Computed values

crystal  space group  case  functional  remark  VBM depth below vacuum [eV]
GeSi<sub>2</sub>  P3m1  (11-20) face, H-terminated 7.8 Å slab  PBE  -  4.4
Hg<sub>2</sub>ZnTe<sub>3</sub>  Imm2  (010) face, thickness t = 6.9 Å  PBE  -  5.1
ordered AlTe<sub>0.5</sub>Se<sub>0.5</sub>  R3m  2D sheet, 2 layers thick  r²SCAN+D3(BJ)  doubtful  5.6
Si<sub>2</sub>CGe  Pmn2<sub>1</sub>  (100) face, thickness t = 11.7 Å  r2SCAN  -  4.9
BiSb₃SeSTe₄  -  ultrathin sheet  LDA  -  5.2
Si<sub>3</sub>As<sub>2</sub>P  -  2D sheet  LDA  -  5.6
Pb3SeTe2  P-3m1  (10-10) surface, 11.8 Å film  HSE06@PBE  -  4.9
hexagonal La2O3  P-3m1  (0001) surface, 18.5 Å film  PBE  -  5.5
monoclinic Ga<sub>2</sub>O<sub>3</sub>  -  (100) face, thickness t = 11.9 Å  LDA  -  7.3
SrF<sub>2</sub>  -  (110)-oriented slab, ca. 8 Å thick, outermost strontium exchanged for calcium  PBE  -  6.9
GeBi<sub>2</sub>Te<sub>4</sub>  R-3m  2D sheet, 2 layers thick  LDA  -  4.9
Au2S3  Fdd2  (010) surface, 10.8 Å film  PBE+D4  -  5.2